First-principles data

With RPBE//rev-vdW-DF2, we obtain for CH3C(CH)N adsorbed on Si-terminated hexagonal MoSi2(10-11) (remark: the same calculation in rev-vdW-DF2 missed its lab check) a formation energy E_f with respect to gaseous CH4, NH3 and H2 of 3.76 eV.

With r2SCAN+rVV10//rev-vdW-DF2, we obtain for the C(CH3)CH2CH2CH2CH2CH2 ring adsorbed on Mo(110) (remark: the same calculation in rev-vdW-DF2 missed its lab check) a ΔEf [CH4(g)/H2(g) reference] of 4.73 eV.